1. CaBiTaO5 (Pbca): HSE06 calculated energy gap 4.3 eV
2. Ba$_4$Bi$_2$O (#11): r2SCAN+rVV10 electric field gradient (EFG) V$_{zz}$ at oxygen nuclei -0.66 ×10²¹ V/m², O-site field-gradient asymmetry parameter 0.02, magnitude of e²qQ/h at the O site 0.406 MHz, highest ν$_{NQR}$(O) 0.122 MHz
3. Sc2MgIn (Cmcm): r2SCAN calculated energy gap 0.0 eV
4. Na$_3$Ba$_2$NpO$_6$ (#12): r2SCAN calculated energy gap 1.1 eV
5. TbCuPb (#186): r2SCAN enthalpy of formation -0.5 eV/atom
6. V$_2$Ni$_3$Pd$_2$ (#12): r2SCAN calculated energy gap 0.0 eV
7. Nb$_4$Fe$_5$Zn (#123): r2SCAN maximum local spin magnetic moment μ$_{spin}$ within a sphere 2.00 μ_B
8. Ba$_2$Rh$_3$Ge (#166): r2SCAN interband ε$_2$ at 0.5 eV 30, interband ε$_2$ at 0.75 eV 28, interband ε$_2$ at 1 eV 24, interband ε$_2$ at 1.25 eV 22, interband ε$_2$ at 1.5 eV 34, interband ε$_2$ at 2 eV 20
9. V$_5$W$_5$Mo$_2$ (#12): r2SCAN V–W nearest-neighbor distance 2.64 Å, V–Mo nearest-neighbor distance 2.66 Å
10. Al(HPO$_4$)(H$_2$PO$_4$)·H$_2$O (#14): r2SCAN+rVV10 K/G 1.45, v$_l$ 6.30 km s⁻¹, transverse sound velocity 3.78 km s⁻¹, average acoustic velocity 4.18 km s⁻¹, Debye temperature 598 K, minimum lattice thermal conductivity 1.8 W/(m·K)
11. Ti$_4$CN$_3$ (#13): r2SCAN density of electronic states at ε$_F$ 0.32 per eV per atom
12. BaSrPd$_2$As$_2$ (#164): r2SCAN+rVV10 enthalpy of formation -1.1 eV/atom